First-principles data

orthorhombic Ga₄AlZn₂Ba (space group Immm) | HSEsol | DOS within ~0.4 eV of E_F 0.216 states/eV per atom
orthorhombic AuLaS₂ (space group Pbcm), As_S (5-fold site), sublattice concentration 1/16 | r2SCAN0 (remark: doubtful) | calculated largest spacing between adjacent energy levels near the Fermi level 1.426 eV
trigonal WTiN₂ (space group P3m1) | HSEsol | DOS within ~0.2 eV of E_F 0.446 states/eV per atom
AsP, Zn_As in a sheet, sublattice concentration 1/16 | r²SCAN | a 3.437 Å | b-axis length 5.957 Å | thickness between the outermost atoms 2.038 Å | average distance from the impurity site to the 3 nearest atoms 2.320 Å | per-atom area change ΔA/A_0 0.578 %
RbMgRhCl6 (space group P312), (11-20) surface, 12.5 Å film | GGA-PBEsol | ionisation energy 6.49 eV
rhombohedral Ti₂ZrHfN₄ (space group R3̄m), O_N (next to 3 Hf and 3 Ti), dopant: O, 25% | r²SCAN (remark: doubtful) | unit-cell edge length c 30.52 Å
tetragonal PtY₅S₄ (space group I4/mmm) | HSEsol | calculated band gap E_g 0.00 eV
cubic perovskite MoBaO₃, Ce_Ba, dopant: Ce, 25% | PBEsol+U (remark: doubtful) | total spin magnetic moment of the cell 0.961 Bohr magnetons
CaBaAsF, (101)-oriented slab, ~8 Å thick, indexed on the ordered crystal's axes, outermost Ca replaced by Pb | r²SCAN | calculated band gap E_g 1.25 eV
Cu3Au-type Cu₃Pd, vanadium dopant on a copper site, sublattice concentration 1/24 | r²SCAN | a 3.680 Å | average distance from the impurity site to the 12 nearest atoms 2.614 Å | per-atom volume change ΔV/V_0 0.646 %
rhombohedral CuZr₄C₂N (space group R3̄m), neutral N_C, supercell size: 32 atoms, reference: pure elements | PET-OMat-S (machine-learned potential) (remark: doubtful: the cells may differ in a second way, such as a distortion that only some of them made, so their differences needn't come from the stated change) | formation energy E_f -1.79 eV
tetragonal CoTi₂ (space group I4/mmm), (100) facet, 11.8 Å thick film | HSE | calculated band gap E_g 0.00 eV [observed: bulk CoTi2 (Fd-3m): band gap = 0 eV (a metal, no gap)]